Calculated properties

In experiments on TiO2 (anatase, I41/amd), the band gap is 3.2 eV (bulk value). When titania (P4₂/nnm, No. 134) is calculated with DD-r2SCANH, the calculated bandgap energy is 6.0 eV. We ran r2SCAN meta-GGA on WBa₃P₄ (Pnma, No. 62) and found that its formation enthalpy is -1.1 eV per atom. When Al₂Cu₂O₅ (C2/m, No. 12) is calculated with r2SCAN meta-GGA, the calculated Eg (direct) is 1.09 eV. When TaCu₃Se₃S (R3m, No. 160) is calculated with r2SCAN meta-GGA, the ρ is 5.98 g cm⁻³, the formation energy ΔEcp relative to the most competing phases is -1 meV per atom and the atomization energy per atom is 4.40 eV per atom. We ran r2SCAN meta-GGA on Cr₅MnN₃ (Cm, No. 8) and found that its net magnetization is 0.0 μ_B/atom. When Cu7MgRh6O14 (P-1) is calculated with r2SCAN meta-GGA, the ρ is 6.63 g cm⁻³, the formation energy ΔEcp relative to the most competing phases is 92 meV per atom and the atomization energy per atom is 4.49 eV per atom. When PbTiTeO6 (P-31c) is calculated with r2SCANh, the calculated bandgap energy is 2.5 eV. We ran r2SCAN meta-GGA on Ti₃MgN (Pm-3m, No. 221) and found that its calculated bandgap energy is 0.0 eV.